Computed values

Task: estimate the GGA-PBEsol result for rhombohedral Sr2InGa3O8 (space group #166).
Answer: hole mass (harmonic mean over directions) 3.957 m_e, shear modulus (Hill average) 29.63 GPa, Young's modulus (Hill average) 82.96 GPa, highest zone-centre vibration of the computed cell 655.0 cm⁻¹, energy of mixing from SrIn2O4 and SrGa2O4 in the Fd-3m structure 4.222 meV/atom and Poisson's ratio (Hill average) 0.400

Task: estimate the r2SCAN+D3(BJ) result for an atomically thin sheet of trigonal Hf3S5Te (space group #157) (1L).
Answer: hole mass (harmonic mean over directions) 0.275 m_e

Task: estimate the LDA result for orthorhombic Sr2Ca2SiGe (space group #74) (remark: doubtful: the gap is so narrow that the bands may be inverted).
Answer: hole mass (harmonic mean over directions) 0.311 m_e

Q: What does SG4 give for CsRbH2Cl4 (space group I422) (remark: doubtful)?
A: The hole mass (harmonic mean over directions) is 1.669 m_e.